Formula, Space group, System, Functional, Remark, Result
β-gallium oxide, C2/m, "Zn(Ga)–Sn(Ga) complex, charge-state-specific ground-state geometry", DD-r2SCAN, the pair may not be bound; the supercell may bias an open shell's anisotropy; not checked against measurements, "lowest principal value of the elastic dipole (positive if it expands the crystal) (charge +2, Fermi level at the valence band top) 13.4 eV; middle principal value of the elastic dipole (positive if it expands the crystal) (charge +2, Fermi level at the valence band top) 15.0 eV; highest principal value of the elastic dipole (positive if it expands the crystal) (charge +2, Fermi level at the valence band top) 15.7 eV"
titanium disilicide, Cmcm, Be(i), RPBE on r2SCAN geometries, not checked against measurements, solution energy (against bulk Be) 1.58 eV
Ru, Fm-3m, "in compression along [111], other stresses relaxed", r²SCAN, past the first instability in r2SCAN, strain energy (at 6% compressive strain) 108.3 meV/atom; strain energy (at 8% compressive strain) 199.2 meV/atom; strain energy (at 10% compressive strain) 319.8 meV/atom; strain energy (at 12% compressive strain) 469.9 meV/atom; strain energy (at 14% compressive strain) 644.7 meV/atom; strain energy (at 15% compressive strain) 737.6 meV/atom
zinc-blende ZnTe, -, "N(Te)–Al(Zn) complex, charge state 0, C_3v symmetry", PBEsol at r2SCAN's lattice, further local modes may be missing, "bond length Al-N (at the defect, 64-site cell, one k-point) 1.888 Å"
Ni substituting for W adjacent to V_S in free-standing monolayer 2H-WS2, -, -, r2SCAN+rVV10, -, most stable charge with Fermi level in mid gap 0.00 e
"AlMe2(OiPr) adsorbed on aminated monoclinic HfO2(001), with 3.8 bridging NH2 and 3.8 bridging OH per nm²", -, "non-dissociative adsorption, θ = 0.95 nm⁻²", r2SCAN+rVV10, "the surface is metastable, as it has a lower form", shortest bond from adsorbate O to surface Hf 2.28 Å; shortest bond from adsorbate Al to surface O 1.83 Å; largest change in Al-O bond length on adsorption 0.139 Å; largest change in Al-C bond length on adsorption 0.044 Å; largest change in C-O bond length on adsorption 0.021 Å
"O/H-Ge(111) (one H atop every surface Ge, 0.8 O per nm²)", -, "reaction 1/2 O2(g) → O(surface), 1.25 nm^2 surface supercell", rev-vdW-DF2//r2SCAN+rVV10, r2SCAN+rVV10 missed its lab check on metals, mean reaction energy (from zero up to this coverage) -2.49 eV
supported Re_6 cluster on 1L HfS2 (1T polytype), -, "most favorable adsorption geometry found, cluster unreacted with the surface", rev-vdW-DF2, "the same calculation in r2SCAN+rVV10 missed its lab check; a much lower form may have been missed; a larger cell may hold a lower, longer shape; rests on an intact structure that is metastable against reacting with the surface; the flat form isn't level", energy to detach one atom as an isolated adatom 2.71 eV